Pca2_1 HfO₂:(Y,Gd) with 3.12% Y and 3.12% Gd on the cation sublattice and 1.56% charge-compensating V_O on the O sublattice, no applied stress, Hf₃₀YGdO₆₃ quasirandom supercell (one configuration), homogeneous reversal via polar-spacer layer interchange by r2SCAN (remark: not checked against measurements) → E_reversed − E_initial (dopants fixed in place) 16.1 meV per formula unit, spontaneous polarisation along c, taken as half the switched charge 46.8 μC/cm2
polar Pca2₁ phase of Hf₀.₅Zr₀.₅O₂ with 3.12 cat.% Ca and compensating vacancies on 1.56% of O sites, no applied stress, Zr₁₆Hf₁₅CaO₆₃ quasirandom supercell (one configuration), homogeneous reversal via polar-spacer layer interchange by LDA (remark: not checked against measurements) → E_reversed − E_initial (dopants fixed in place) 19.4 meV per formula unit, spontaneous polarisation along c, taken as half the switched charge 52.0 μC/cm2